* tetragonal CeGe₂Pd₂ (space group I4/mmm), neutral vacant cerium site, cell size N_atoms = 25: DFT-r2SCAN electronic DOS in a window of about ±0.4 eV centered on the Fermi energy 0.983 states/eV per atom, spin polarisation in the vicinity of the Fermi level 39.76 %, total spin magnetic moment of the cell 4.548 Bohr magnetons, largest on-site spin moment 0.964 Bohr magnetons
* hexagonal AlHfNiPd (space group P6₃mc), gold replacing nickel, 1 out of 8: DFT-r2SCAN electronic DOS in a window of about ±0.4 eV centered on the Fermi energy 0.474 states/eV per atom
* monoclinic molybdenum ditelluride: r2SCAN+D3(BJ) electronic DOS in a window of about ±0.4 eV centered on the Fermi energy 0.304 states/eV per atom
* TiFe7 (space group Im-3m): mBEEF (remark: doubtful) electronic DOS in a window of about ±0.4 eV centered on the Fermi energy 0.875 states/eV per atom, spin polarisation in the vicinity of the Fermi level -46.76 %, largest on-site spin moment 2.554 Bohr magnetons
* Ta4CoSi (space group I422), neutral Ta vacancy, 24-atom cell: DFT-r2SCAN electronic DOS in a window of about ±0.4 eV centered on the Fermi energy 0.813 states/eV per atom
* tetragonal CoTa₂Ti₂ (space group I4/mmm), neutral cobalt antisite on the tantalum site, cell size N_atoms = 25: optB86b-vdW (remark: doubtful: the average over energy may be far from the value at the Fermi level itself, and can even change the other way) electronic DOS in a window of about ±0.4 eV centered on the Fermi energy 1.071 states/eV per atom
* orthorhombic AlCo₃Cu₂Ni₆ (space group Immm): WC electronic DOS in a window of about ±0.4 eV centered on the Fermi energy 1.131 states/eV per atom, spin polarisation in the vicinity of the Fermi level -55.97 %, largest on-site spin moment 1.694 Bohr magnetons
* NiB (space group C2/c): r2SCAN+rVV10 electronic DOS in a window of about ±0.4 eV centered on the Fermi energy 0.451 states/eV per atom
* orthorhombic B₆CaW₂ (space group Immm), chlorine replacing boron (8-fold site), 1 out of 18: r2SCAN+SOC electronic DOS in a window of about ±0.4 eV centered on the Fermi energy 0.245 states/eV per atom
* epsilon-iron carbide: LDA+U electronic DOS in a window of about ±0.4 eV centered on the Fermi energy 0.555 states/eV per atom, spin polarisation in the vicinity of the Fermi level -63.20 %, largest on-site spin moment 2.761 Bohr magnetons
* Ru2B3 (space group P63/mmc), Fe substituting for Ru, 1 in 16: DFT-PBEsol electronic DOS in a window of about ±0.4 eV centered on the Fermi energy 0.233 states/eV per atom
* tetragonal Ag₄LaMg₅ (space group P4/mmm), neutral vacant lanthanum site, cell size N_atoms = 40: DFT-r2SCAN electronic DOS in a window of about ±0.4 eV centered on the Fermi energy 0.375 states/eV per atom